Relaxed structures from a DFT study of the gas-phase abstraction CuCl + GeH3 → Cu + GeH3Cl

They can include metastable forms and fragments. Learned potentials proposed many of the starting structures.

The reactants' complex (1 Cl, 1 Cu, 1 Ge and 3 H atoms, doublet), relaxed in ωB97X-D3(BJ):
6
pbc="F F F"
Cu -0.396 -0.866 -0.908
Cl -1.43 -1.499 -2.61
Ge 0.187 0.806 0.577
H 0.542 -0.829 0.436
H -0.471 0.912 1.958
H 1.567 1.475 0.548
